First-principles data

Si(110) surface with its remaining dangling bonds terminated by H, reaction H2O(g) → OH* + H* (dissociative adsorption) at two top atoms that face each other across a trough (bare Si and bare Si), surface cell area 1.25 nm²
functional: r2SCAN+rVV10
remark: not checked against measurements
adsorption energy before reaction (negative if bound): -0.18 eV
reaction energy (from the separated reactants to the product): -2.87 eV

clean (110) facet of In0.5Ga0.5As, etch step *AsH + HBr(g) → Br (on 1 In) + *AsH-H (HBr splitting its H-Br bond; once the site has reacted with 1 HBr), 1.46 nm² supercell
functional: RPBE//r2SCAN+rVV10
remark: not checked against measurements; the alloy is an ordered stand-in
adsorption energy before reaction (negative if bound): -0.14 eV
reaction energy (from the separated reactants to the product): 0.07 eV

otherwise H-covered 4H-SiC(11-20), reaction CH3Cl(g) → CH3* + Cl* (dissociative adsorption; CH3 goes to the C atom and Cl to the Si atom) at two bonded surface atoms (bare Si and bare C), 1.07 nm² cell
functional: r2SCAN+rVV10
remark: not checked against measurements
adsorption energy before reaction (negative if bound): -0.71 eV
reaction energy (from the separated reactants to the product): -3.61 eV

fivefold-coordinated site on ScF3(100), ligand transfer F* + SiCl3(CH3) → Cl* + SiFCl2(CH3), which hands Cl to a top Sc atom (originally bonded to 5 F), surface unit cell of 1.62 nm²
functional: rev-vdW-DF2//r2SCAN+rVV10
remark: not checked against measurements
adsorption energy before reaction (negative if bound): -0.64 eV
reaction energy (from the separated reactants to the separated products): -0.34 eV
reaction energy (from the separated reactants to the adsorbed products, before desorption): -0.69 eV
desorption energy of the gaseous product: 0.36 eV

LiF (100), ligand transfer F* + SiH4 → H* + SiH3F, which hands H to a top Li atom (originally bonded to 5 F), surface unit cell of 1.18 nm²
functional: RPBE//r2SCAN+rVV10
remark: not checked against measurements
adsorption energy before reaction (negative if bound): 0.13 eV
reaction energy (from the separated reactants to the separated products, in the surface's lowest form found): 1.40 eV

adsorbate-free Y2O3(111) (bixbyite), ligand transfer O* + COF2 → O-COF* + F*, which hands F to a top Y atom (originally bonded to 5 O), surface unit cell of 1.94 nm²
functional: r2SCAN+rVV10
remark: not checked against measurements
adsorption energy before reaction (negative if bound): -2.30 eV
reaction energy (from the separated reactants to the product): -2.96 eV

clean β-Si3N4(10-10) surface, etch step HF(g) → F (on 1 Si) + H (on 1 N), with the surface's N-Si parted (HF splitting its H-F bond, starting over Si and N), 1.32 nm² supercell
functional: rev-vdW-DF2//r2SCAN+rVV10
remark: not checked against measurements
adsorption energy before reaction (negative if bound): -0.60 eV
reaction energy (from the separated reactants to the product): -2.49 eV

otherwise H-covered AlN(0001), reaction NH3(g) + C2H5* → NH2* + C2H6(g) (exchange with a surface group; the molecule's H atom bonds to the surface group's C atom, and the rest of the molecule stays on the surface) at a surface Al atom, H on three top atoms in four, a neighbouring Al bears H, 1.00 nm² cell
functional: RPBE//r2SCAN+rVV10
remark: not checked against measurements
adsorption energy before reaction (negative if bound): -1.79 eV
reaction energy (from the separated reactants to the separated products): -1.65 eV
reaction energy (from the separated reactants to the adsorbed products, before desorption): -1.60 eV
desorption energy of the gaseous product: -0.05 eV

wurtzite ZnO(0001) with a bridging hydroxyl coverage of 5.6 OH/nm², reaction O-ZnMe* + H2O → O-Zn(OH)* + CH4 (co-reactant's ligand exchange; following O-H* + ZnMe2 → O-ZnMe* + CH4; the grafted Zn is bonded to one O and one OH of the surface), surface cell area 1.08 nm²
functional: RPBE//r2SCAN+rVV10
remark: not checked against measurements; the polar slab has an unscreened field
adsorption energy before reaction (negative if bound): -0.59 eV
reaction energy (from the separated reactants to the separated products): -0.44 eV
reaction energy (from the separated reactants to the adsorbed products, before desorption): -0.36 eV
desorption energy of the gaseous product: -0.08 eV

GaSb (110) surface, otherwise clean, reaction AsH2C(CH3)3(g) + CH3* → AsHC(CH3)3* + CH4(g) (exchange with a surface group; the molecule's H atom bonds to the surface group's C atom, and the rest of the molecule stays on the surface) at a surface Ga atom, neighbouring Sb atom carrying H, lateral cell area 1.58 nm²
functional: r2SCAN+rVV10
remark: not checked against measurements
adsorption energy before reaction (negative if bound): -1.04 eV
reaction energy (from the separated reactants to the separated products): -0.92 eV
reaction energy (from the separated reactants to the adsorbed products, before desorption): -1.12 eV
desorption energy of the gaseous product: 0.20 eV

GaN(10-10) surface with one terminal Ga-F bond per top-layer Ga and one terminal N-H bond per top-layer N, etch step *GaF + *NH + HF(g) → *GaF-F + *NH-H (HF splitting its H-F bond over GaF and NH), 0.99 nm² supercell
functional: RPBE//r2SCAN+rVV10
remark: not checked against measurements
adsorption energy before reaction (negative if bound): -0.20 eV
reaction energy (from the separated reactants to the product): 1.40 eV

Br-terminated Ge(100)-(2×1), one Br per dimer atom, etch step (*Ge)GeBr3 + F(g) → *Ge• + GeBr3F(g) (F• breaking the last Ge-Ge back bond; once the site has reacted with 2 Br2), surface unit cell of 1.28 nm²
functional: HSE06-D3(BJ)//r2SCAN+rVV10 with a ωB97M-V cluster correction
remark: not checked against measurements; includes the strain of a crowded layer
adsorption energy before reaction (negative if bound): -0.66 eV

zinc-blende ZnS(110), with one H2S for each top Zn, a third of them split into SH and H, reaction S-H* + ZnEt2 → S-ZnEt* + C2H6 (first ligand exchange), 1.22 nm² cell
functional: r2SCAN+rVV10
remark: not checked against measurements; the reference surface relaxed to a lower form
adsorption energy before reaction (negative if bound): -0.73 eV
reaction energy (from the separated reactants to the separated products): -2.22 eV
reaction energy (from the separated reactants to the separated products, at the best site found): -2.61 eV
reaction energy (from the separated reactants to the adsorbed products, before desorption): -2.47 eV
desorption energy of the gaseous product: 0.25 eV

α-quartz SiO2(10-10) with 7.6 vicinal silanols per 100 Å², etch step (*O)SiF3 + HF(g) → *OH + SiF4(g) (HF breaking the last Si-O back bond, with a neighbouring group of the surface as the proton's relay; once the site has reacted with 2 HF), 1.31 nm² supercell
functional: RPBE//r2SCAN+rVV10
remark: not checked against measurements
adsorption energy before reaction (negative if bound): -0.17 eV
reaction energy (from the separated reactants to the separated products, at the best site found): -0.85 eV

amorphous HfF4, ligand transfer F* + Al(C2H5)3 → C2H5* + AlF(C2H5)2, which hands C2H5 to a top Hf atom (originally bonded to 6 F), 1.39 nm² cell
functional: RPBE//r2SCAN+rVV10
remark: not checked against measurements; one site of one small amorphous model
adsorption energy before reaction (negative if bound): 0.16 eV
reaction energy (from the separated reactants to the separated products): 0.33 eV
reaction energy (from the separated reactants to the adsorbed products, before desorption): -0.26 eV
desorption energy of the gaseous product: 0.59 eV

AlOF in amorphous form, ligand transfer F* + Al(C2H5)3 → C2H5* + AlF(C2H5)2, which hands C2H5 to a top Al atom (originally bonded to 4 F and 2 O), surface unit cell of 1.39 nm²
functional: RPBE//r2SCAN+rVV10
remark: not checked against measurements; one site of one small amorphous model; the starting site has a lower form
adsorption energy before reaction (negative if bound): 0.34 eV
reaction energy (from the separated reactants to the separated products): 0.73 eV
reaction energy (from the separated reactants to the adsorbed products, before desorption): 0.16 eV
desorption energy of the gaseous product: 0.57 eV

fluorinated rutile SnO2(110) surface with F coverage of 9.3 nm⁻², ligand transfer F* + HCl → Cl* + HF, which hands Cl to a top Sn atom (originally bonded to 5 O and 1 F), surface unit cell of 1.29 nm²
functional: HSE06-D3(BJ)//r2SCAN+rVV10
remark: not checked against measurements; sensitive to the slab's thickness
adsorption energy before reaction (negative if bound): -0.32 eV
reaction energy (from the separated reactants to the separated products): -0.38 eV
reaction energy (from the separated reactants to the adsorbed products, before desorption): -0.70 eV
desorption energy of the gaseous product: 0.31 eV

clean m-HfO2(-111), etch step *HfF + HF(g) → *HfF-F + H (on 1 O), where F is shared with Hf (HF splitting its H-F bond; once the site has reacted with 1 HF), surface unit cell of 1.31 nm²
functional: rev-vdW-DF2//r2SCAN+rVV10
remark: not checked against measurements
adsorption energy before reaction (negative if bound): -1.11 eV
reaction energy (from the separated reactants to the product): -1.24 eV

otherwise H-covered Ge(001)-2×1, reaction B2H6(g) → BH3* + BH3(g) (dissociative adsorption; one BH3 stays on the Ge atom) at the two atoms of one dimer (bare Ge and bare P), 2.56 nm² cell
functional: rev-vdW-DF2//r2SCAN+rVV10
remark: not checked against measurements
adsorption energy before reaction (negative if bound): -0.23 eV
reaction energy (from the separated reactants to the separated products): 1.21 eV
reaction energy (from the separated reactants to the separated products, at the best site found): 0.72 eV

clean GaP(110) slab, etch step PF3(g) → F (on 1 Ga) + PF2 (on 1 P) (PF3 breaking its P-F bond), surface unit cell of 1.25 nm²
functional: RPBE//r2SCAN+rVV10
remark: not checked against measurements
adsorption energy before reaction (negative if bound): 0.14 eV
reaction energy (from the separated reactants to the product): 0.32 eV

ZrF4(100) in the β phase, ligand transfer F* + CH3OH → OCH3* + HF, which hands OCH3 to a top Zr atom (originally bonded to 6 F), surface unit cell of 1.54 nm²
functional: rev-vdW-DF2//r2SCAN+rVV10
remark: not checked against measurements
adsorption energy before reaction (negative if bound): -1.31 eV
reaction energy (from the separated reactants to the separated products): -0.07 eV
reaction energy (from the separated reactants to the adsorbed products, before desorption): -0.29 eV
desorption energy of the gaseous product: 0.22 eV

YF3(010), ligand transfer F* + TiCl4 → Cl* + TiFCl3, which hands Cl to a top Y atom (originally bonded to 8 F), 1.66 nm² cell
functional: ωB97M-V//r2SCAN+rVV10
remark: not checked against measurements
adsorption energy before reaction (negative if bound): -1.06 eV
reaction energy (from the separated reactants to the separated products): -0.16 eV
reaction energy (from the separated reactants to the adsorbed products, before desorption): -1.24 eV
desorption energy of the gaseous product: 1.08 eV

C(100)-(2×1):F diamond, singly F-terminated dimer atoms, etch step (*C)2(*CF)CF + F(g) → (*C)2CF2 + *CF• (F• breaking the C-C dimer bond), surface unit cell of 1.01 nm²
functional: rev-vdW-DF2//r2SCAN+rVV10
remark: not checked against measurements
adsorption energy before reaction (negative if bound): -0.16 eV
reaction energy (from the separated reactants to the product): 1.17 eV

pristine rutile GeO2(110), etch step PF3(g) → F (on 1 Ge) + PF2 (on 1 O) (PF3 breaking its P-F bond), 1.07 nm² supercell
functional: RPBE//r2SCAN+rVV10
remark: not checked against measurements; sensitive to the slab's thickness
adsorption energy before reaction (negative if bound): 0.23 eV
reaction energy (from the separated reactants to the product): -0.34 eV